First-principles data

Task: estimate the r²SCAN result for TmFePd6 (space group P4/mmm).
Answer: density 11.54 g/cm³, energy above competing phases 26 meV/atom and states at Fermi level 0.55 per eV per atom

Task: estimate the r2SCAN+rVV10 result for CrNb2Se4 (space group C2/m).
Answer: density 6.70 g/cm³, energy above competing phases 20 meV/atom, cohesive energy 4.98 eV/atom and states at Fermi level 0.32 per eV per atom

Task: estimate the r²SCAN result for MoCu3O3 (space group C2/m) (spin-paired calculation).
Answer: density 6.16 g/cm³, cohesive energy 4.84 eV/atom and states at Fermi level 0.142 per eV per atom

Q: What does r²SCAN give for Ni5Hf2N (space group P2_1/m)?
A: The density is 11.45 g/cm³, the energy above competing phases is 85 meV/atom, the cohesive energy is 5.75 eV/atom and the states at Fermi level is 0.55 per eV per atom.

Q: What does r²SCAN give for W3TaZr2C3 (space group P4/mmm)?
A: The density is 12.81 g/cm³, the cohesive energy is 7.86 eV/atom and the states at Fermi level is 0.548 per eV per atom.

Task: estimate the r²SCAN result for AuSr3PO2 (space group Pmm2).
Answer: density 5.68 g/cm³, energy above competing phases 93 meV/atom, cohesive energy 4.61 eV/atom and states at Fermi level 0.08 per eV per atom

Q: What does r2SCAN+rVV10 give for SiSe3 (space group C2/m)?
A: The density is 3.82 g/cm³, the energy above competing phases is 71 meV/atom and the cohesive energy is 3.54 eV/atom.

Q: What does r²SCAN give for Al2SiSe (space group I-42d)?
A: The density is 2.85 g/cm³, the energy above competing phases is 71 meV/atom and the cohesive energy is 3.96 eV/atom.

Task: estimate the r2SCAN+rVV10 result for WSnZnSe5 (space group P-1).
Answer: density 6.65 g/cm³, energy above competing phases 38 meV/atom, cohesive energy 3.95 eV/atom and states at Fermi level 0.03 per eV per atom

Task: estimate the r2SCAN+U result for RbCr2OsO6 (space group P6322).
Answer: density 5.06 g/cm³ and energy above competing phases 17 meV/atom

Q: What does r²SCAN give for TiYLaO5 (space group P2_1/c)?
A: The density is 6.08 g/cm³, the energy above competing phases is 30 meV/atom and the cohesive energy is 7.05 eV/atom.

Task: estimate the r²SCAN result for Ni2ScLi3 (space group P-1).
Answer: density 3.00 g/cm³, energy above competing phases 52 meV/atom, cohesive energy 3.20 eV/atom and states at Fermi level 0.51 per eV per atom

Q: What does r²SCAN give for Ga7Pt4 (space group P-43m)?
A: The density is 10.24 g/cm³, the energy above competing phases is 114 meV/atom, the cohesive energy is 4.40 eV/atom and the states at Fermi level is 0.35 per eV per atom.

Task: estimate the HSE06 result for ReTa4Ba3O15 (space group P4/mbm).
Answer: density 8.23 g/cm³ and energy above competing phases 38 meV/atom

Q: What does r2SCAN+rVV10 give for HfAl2Se5 (space group C2/m) (spin-paired calculation)?
A: The density is 5.04 g/cm³ and the cohesive energy is 4.63 eV/atom.

Q: What does r²SCAN give for RaCN2 (space group I4/mcm)?
A: The density is 6.25 g/cm³, the energy above competing phases is -456 meV/atom and the cohesive energy is 5.52 eV/atom.

Task: estimate the r2SCAN+U result for Be4CuO5 (space group Imma).
Answer: density 4.00 g/cm³ and energy above competing phases 40 meV/atom

Q: What does r²SCAN give for SnYSrSb3 (space group R-3m)?
A: The density is 5.63 g/cm³, the energy above competing phases is 30 meV/atom, the cohesive energy is 3.65 eV/atom and the states at Fermi level is 0.21 per eV per atom.

Q: What does r²SCAN give for ZnTa (space group R-3m)?
A: The density is 13.21 g/cm³, the energy above competing phases is -1 meV/atom, the cohesive energy is 4.86 eV/atom and the states at Fermi level is 0.38 per eV per atom.

Task: estimate the r²SCAN result for LuRu3B2 (space group P6/mmm).
Answer: density 10.77 g/cm³, energy above competing phases 35 meV/atom, cohesive energy 6.44 eV/atom and states at Fermi level 0.59 per eV per atom

Q: What does r²SCAN give for Be3Pt3Ru4Cr3V (space group P4mm)?
A: The density is 11.55 g/cm³, the energy above competing phases is 47 meV/atom, the cohesive energy is 5.29 eV/atom and the states at Fermi level is 0.54 per eV per atom.

Task: estimate the r²SCAN result for SrIr2O5 (space group P4bm).
Answer: density 9.23 g/cm³, energy above competing phases 213 meV/atom, cohesive energy 5.08 eV/atom and states at Fermi level 0.34 per eV per atom

Task: estimate the r2SCAN+rVV10 result for paramelaconite (Cu4O3).
Answer: density 6.13 g/cm³ and cohesive energy 4.24 eV/atom
Experimentally, it has a density of 6.04 g/cm³ (paramelaconite, tetragonal).

Task: estimate the r2SCAN+rVV10 result for In2SbSe5 (space group Pm).
Answer: density 5.57 g/cm³, energy above competing phases 34 meV/atom, cohesive energy 3.18 eV/atom and states at Fermi level 0.07 per eV per atom